DFT results

SnRhF6 (R-3) by RPA@r²SCAN -> E_form -1.98 eV per atom
tetragonal TlAgSiSe4 (I-4) by HSE06 -> average volume per atom 26.7 A^3/atom
orthorhombic Ni2PdPtCo4 (Cmmm), at 10 GPa by PET-OMat-S (machine-learned potential) -> average volume per atom 11.3 A^3/atom
monoclinic Ag8TaZr (C2/m) by LDA -> density of electronic states g(E) within roughly 0.2 eV on either side of the Fermi level 0.442 states/eV per atom
cubic LiCu3 (Pm-3m) by PBEsol -> E_form -0.01 eV per atom
orthorhombic Al2In2B3N7 (Imm2) by HSE06 -> calculated band-gap energy 2.86 eV
triclinic FeAuFBr3 (P1) by HSE06+D3 -> calculated band-gap energy 2.21 eV
tetragonal GaMnCu2Se4 (I-42m) by HSE06 -> largest on-site spin moment 4.305 μ_B
cubic CuRuTaMg (F-43m) by vdW-DF3-opt2 -> average volume per atom 14.9 A^3/atom
MgZn4Se4Te (Imm2) by LC-ωPBE (remark: doubtful: the k-mesh, or the interpolation on it, may be too coarse) -> calculated band-gap energy 7.97 eV
orthorhombic Sn2Nb (Fddd), on the lattice of WSn2 by PBEsol -> density of electronic states g(E) within roughly 0.4 eV on either side of the Fermi level 0.512 states/eV per atom, G_Hill 63.89 GPa, isotropic Young's modulus in the Voigt–Reuss–Hill (VRH) scheme 167.3 GPa, polycrystalline Poisson's ratio ν (Hill average) 0.310, longitudinal wave velocity of the polycrystalline aggregate 5.097 km s⁻¹, S-wave velocity of the polycrystalline material 2.676 km s⁻¹
trigonal ZnCuS2 (P3m1) by r2SCAN -> D_calc 4.349 g/cc, mean distance to the closest neighbouring atom 2.279 angstrom, lattice parameter a 3.700 angstrom, length of lattice vector c 6.216 angstrom, mean distance between the sulfur site and the 4 closest atoms 2.288 angstrom
monoclinic Ga3InN3Sb (Cm) by OFR2 (remark: doubtful: it includes the strain energy of another functional's geometry) -> E_form -0.19 eV per atom
Y2FeCoGe4 (C2), C2 order by SevenNet-0 (machine-learned potential) -> average volume per atom 18.1 A^3/atom
monoclinic HgNa2SiSe3Te (Cm) by rMS-RPBEl -> hole eff. mass (directional harmonic avg.) 0.884 m_e
Sn3Pb6Si5 (R3m) by HSE06 -> calculated band-gap energy 0.00 eV
C4H4O2 (P21) by LDA -> conduction-band effective mass 1.92 m_e
tetragonal Bi2Fe2Cs (I4/mmm) by PBEsol+DMFT -> largest persistent d-electron local moment in the paramagnet 2.158 μ_B, highest instantaneous on-site magnetic moment of the d electrons 2.510 μ_B
P4S9 (P21/c), +2% uniaxial strain along [100], other dimensions held by r²SCAN+D3(BJ) (remark: doubtful) -> conduction-band effective mass 1.70 m_e
tetragonal AuMgBa6 (I4/mmm) by r2SCAN -> average volume per atom 50.4 A^3/atom
orthorhombic NaYBaTe3 (Cmcm), on the lattice of BaYAgTe3 by PET-OMAD-S (machine-learned potential) -> G_Hill 21.17 GPa, isotropic Young's modulus in the Voigt–Reuss–Hill (VRH) scheme 54.00 GPa, polycrystalline Poisson's ratio ν (Hill average) 0.275, longitudinal wave velocity of the polycrystalline aggregate 3.484 km s⁻¹, S-wave velocity of the polycrystalline material 1.940 km s⁻¹, Debye characteristic temperature from elastic data 204.5 K
tetragonal VNi2AuS4 (P-42m) by PBEsol+DMFT -> calculated band-gap energy 0.00 eV
W2Ru7Co (P3m1) by SevenNet-0 (machine-learned potential) -> E_form 0.14 eV per atom
hexagonal Al2GaC (P6_3/mmc) by r²SCAN+D4 -> E_form -0.09 eV per atom